Computed values

Task: estimate the r2SCAN result for a Ga atom (bonded to 4 O; to 5 O without the defect; 3.27 Å from the defect) at interstitial H (charge -1; as H on metal; nearest metals Ga at 1.5 Å, Ga at 2.8 Å, Ga at 3.0 Å, Ga at 3.3 Å and In at 3.4 Å) in amorphous In-Ga-O with In:Ga = 1:2 (remark: not checked against measurements; a learned potential made the glass; usually not the lowest form at this charge; without the cell's charged background, about 0.2 eV higher per unit of positive charge; with the core hole its sign may differ).
Answer: Ga 1s BE shift (initial state only) vs. mean Ga BE of the defect-free film 0.02 eV and initial-state Ga 1s core-level binding energy shift relative to the same atom in the defect-free structure -0.07 eV

Q: What does r²SCAN+rVV10 give for polar orthorhombic (Pca21) Hf₀.₅Zr₀.₅O₂ with Ge on 6.25% of the cation sites and Ti on 6.25% of the cation sites (σ = 0, Hf₁₄Zr₁₄Ge₂Ti₂O₆₄ SQS (one configuration), homogeneous P reversal through Pbcm, O anions traversing the metal planes) (remark: this method missed its lab check; real films switch at far lower fields)?
A: The Ec,int from the path's maximum slope, forward direction is 16.1 MV/cm and the intrinsic coercive field from the maximum slope of the switching path, backward is 16.1 MV/cm.

Task: estimate the PBEsol ΔSCF on HSE06 geometries result for an O atom (bonded to 2 Si at 1.64 Å with an angle of 145°; 5.0 Å from the defect's centre; 0.7 Å into the Si from the interface) at P on Si's site with added H (charge 0; 3.2 Å into the Si from the interface) in a stack of Si(001)–SiO₂ interface (remark: atoms' shifts narrowly missed their lab check; one small model of the interface).
Answer: EB(O 1s, with defect) − EB(O 1s, same atom without defect) 0.02 eV, initial-state O 1s binding energy shift relative to the same atom in the defect-free structure 0.04 eV and O 1s ΔBE, final-state part (with defect minus without, same atom) -0.02 eV

Q: What does r2SCAN give for interstitial F in amorphous In-Ga-Zn oxide (In:Ga:Zn = 1:4:1) (at a site where it rests at charge -1 as a fluoride ion, with F bonded to Ga at 1.94 Å, Ga at 2.19 Å, In at 2.22 Å, Fermi level at the conduction band minimum, against ½F2) (remark: a learned potential made the glass; not checked against measurements; one site in one model; includes a lasting rearrangement of the glass)?
A: The formation energy at charge -1 is -3.08 eV.

Task: estimate the LAK on r²SCAN geometries result for an O atom (bonded to 2 In and 1 Ga; to 2 In, 1 Ga and 1 Zn without the defect; 2.52 Å from the defect) at an O vacancy with one H 4.1 Å away (charge -1; as H on metal; the missing O was bonded to 2 Ga and 1 Zn; the metals nearest to the vacant site are In at 2.0 Å, In at 2.1 Å, In at 2.4 Å, Ga at 2.8 Å and Ga at 3.5 Å) in amorphous InGaZnO4 (remark: such values missed their lab check; a learned potential made the glass; it may ionize in a larger cell; metals trap two of the electrons, and in HSE06 such forms are almost never as stable as charge +1).
Answer: oxygen-17 quadrupolar coupling C_Q 5.11 MHz

Task: estimate the HISS result for Sn on La's site in hexagonal La2O3 (space group P-3m1) (net spin 1 μB at charge 0 and 0 μB at charge -1) (remark: one charge is never the lowest (negative U); the host also self-traps holes; such values missed their lab check).
Answer: vertical emission energy for radiative hole capture at charge state -1 1.90 eV and E_abs for hole photoemission to the valence band from q = 0 (vertical) 4.70 eV

Q: What does PBEsol on r²SCAN geometries give for the recoil ejection of In from the surface of bare InAs(110) slab (In atom 0.72 Å below the topmost atom, with 3 In-As bonds to the surface, recoil along the outward surface normal, 1.57 nm² cell, 0 K) (remark: not checked against measurements)?
A: The frozen-geometry removal energy E_rem of neutral In is 5.81 eV.

Task: estimate the HSE06 result for C_{O} in tetragonal rutile SnO₂ (net spin moment: 0 μB for charge +6, 1 μB for charge +5) (remark: it has rearranged away from the named sites; the same atoms are lower as another defect; one charge is never the lowest (negative U); an unsure charge correction; such barriers missed their lab check, and real ones can be far lower).
Answer: classical barrier for hole capture at charge state +5 (configuration-coordinate diagram) 0.05 eV

Task: estimate the DD-PBE0 on HSE06 geometries result for the (Y_{Al} + Zr_{Al}) complex in α-Al₂O₃ (space group R-3c) (net charge -1, spin quantum number 1, approx. C1 local symmetry).
Answer: total aluminum spin population 0.06 electrons, total oxygen spin population 0.53 electrons, total yttrium spin population 0.30 electrons and total zirconium spin population 1.11 electrons

Q: What does rev-vdW-DF2 give for CH₃ at Al-terminated TiAl(110) (γ phase) precovered by 19.0 Ti per nm² (supercell area of 1.37 nm²) (remark: the surface itself rearranges; the layer rearranges into a lower form than its reference)?
A: The work-function difference between the surface with and without the adsorbate is -0.15 eV and the highest-frequency harmonic mode of the adsorbate is 2839 cm^-1.

Q: What does r2SCAN give for an O atom (bonded to 3 In and 1 Ga; 3.35 Å from the defect) at an O vacancy (charge 0; the missing O was bonded to 3 In; nearest metals In at 1.6 Å, In at 1.9 Å, In at 2.3 Å, In at 3.3 Å and In at 3.5 Å) in amorphous In-Ga-O with In:Ga = 2:1 (remark: not checked against measurements; a learned potential made the glass; with the core hole its sign may differ)?
A: The O 1s BE shift (initial state only) vs. mean O BE of the defect-free film is -0.04 eV and the initial-state O 1s core-level binding energy shift relative to the same atom in the defect-free structure is -0.02 eV.

Q: What does r2SCAN give for an In atom (bonded to 5 O; 3.51 Å from the defect) at interstitial H (charge -1; as H on metal; nearest metals In at 1.8 Å, In at 1.9 Å, In at 3.0 Å, In at 3.5 Å and Zn at 3.6 Å) in amorphous In-Zn-O with In:Zn = 5:1 (remark: not checked against measurements; a learned potential made the glass; usually not the lowest form at this charge; without the cell's charged background, about 0.2 eV higher per unit of positive charge; with the core hole its sign may differ)?
A: The In 1s BE shift (initial state only) vs. mean In BE of the defect-free film is -0.09 eV and the initial-state In 1s core-level binding energy shift relative to the same atom in the defect-free structure is -0.03 eV.

Q: What does RPBE ΔSCF on r²SCAN+rVV10 geometries give for an O atom (bonded to C, and to Pd of the surface; accepting an H bond from O) of intact adsorbed acetylacetone (enol) on clean Pd(111) (at a coverage of 0.95/nm²) (remark: not checked against measurements)?
A: The core-level O 1s binding-energy shift (relative to O bonded to C in gaseous Hacac, after adding the adsorbate-free surface's work function) is -1.77 eV.

Q: What does HSE06 on r²SCAN geometries give for a Zn atom (bonded to 4 O; 2.79 Å from the defect) at interstitial H (charge -1; as a hydroxyl; nearest metals Zn at 2.4 Å, Zn at 2.5 Å, Zn at 2.8 Å, Zn at 2.8 Å and Zn at 2.8 Å) in amorphous In-Zn-O with In:Zn = 1:1 (remark: such values missed their lab check; a learned potential made the glass; it may ionize in a larger cell; metals trap two of the electrons, and in HSE06 such forms are almost never as stable as charge +1)?
A: The nuclear quadrupole coupling constant C_Q of ⁶⁷Zn is -17.0 MHz.

Q: What does HSE06 on r²SCAN geometries give for a Ga atom (bonded to 4 O at 1.81 to 1.98 Å) in amorphous Ga-Zn oxide (Ga:Zn = 1:2) (defect-free, quenched sample 7) (remark: such values missed their lab check; a learned potential made the glass)?
A: The ⁷¹Ga quadrupolar coupling constant C_Q is 24.2 MHz.

Q: What does DD-r²SCAN give for the (In_{Si} + Pt_{Si}) complex in Si (net spin moment: 1 μB for charge 0, 0 μB for charge -1)?
A: The mass-weighted atomic displacement between the relaxed 0 and -1 charge states is 2.85 amu^½ Å and the ΔR_max between charge states 0 and -1 is 0.15 angstrom.